Calculated properties

(0001)-oriented Sc4O4(OH)2S surface [R-3m]; r2SCAN+rVV10; semilocal ionisation energy: 2.61 eV; semilocal electron affinity: 0.10 eV
(001)-oriented PbBi5O7(NO3)4F surface [P1]; r2SCAN+rVV10; semilocal ionisation energy: 8.34 eV; semilocal electron affinity: 6.68 eV
RbLuO2 [R-3m], (10-14) surface; r2SCAN+rVV10 (remark: about 2.5 eV less on a face of like energy); semilocal ionisation energy: 3.75 eV; semilocal electron affinity: 0.00 eV
(010)-oriented TiGeO4 surface [Cmmm]; r2SCAN+rVV10; semilocal ionisation energy: 7.80 eV; semilocal electron affinity: 6.09 eV